Formula; System; Method; Remark; Adsorption energy (negative if bound) [eV]
Si(nPr)Cl3 adsorbed on amorphous SiO2 with 2.1 OSiMe3 and 2.1 OH per nm²; coverage 0.69 per nm², intact; ωB97M-V//r²SCAN+rVV10; "not checked against measurements; distant slab atoms move, so it may depend on the cell's size; one small patch, and a learned potential made the glass; the surface is metastable, as it has a lower form"; -0.76
aniline adsorbed on amorphous Al2O3 with 7.2 OH per nm²; coverage 0.90 per nm², intact; r²SCAN+rVV10; "not checked against measurements; one small patch, and a learned potential made the glass; the surface is metastable, as it has a lower form"; -1.44
GeCl4 adsorbed on fluorinated monoclinic HfO2(-111), with 18.3 F per nm²; coverage 0.76 per nm², intact; r²SCAN+rVV10; "not checked against measurements; the surface is metastable, as it has a lower form"; -0.49
TaF5 adsorbed on Si(100)-(2×1), with one H on each dimer atom; coverage 0.85 per nm², intact; r²SCAN+rVV10; "not checked against measurements; counts from the monomer, though the vapour can be largely dimers"; -0.59